Within HSE06@PBE, a (110)-oriented film of HfSnS4 (approximately 8 Å thick, {100} in cubic notation, with tellurium replacing the outermost sulfur) is found to have a calculated minimum vertical band gap of 1.064 eV.

A (111) slab of L12 Mg3Sn (12.8 Å thick film) was studied in WC (remark: doubtful: it includes the strain energy of another functional's geometry), where its specific surface energy equals 0.59 J/m^2.